Calculations on neutral antisite indium on the gallium sublattice (In_Ga) (site 1 of 3) in In2Ga3P4As [No. 8] (30-atom host supercell) with hybrid DFT (HSE06) yield a calculated maximum bandgap in the neighbourhood of the Fermi energy of 1.183 eV and a calculated electronic gap between occupied and empty levels of 1.183 eV.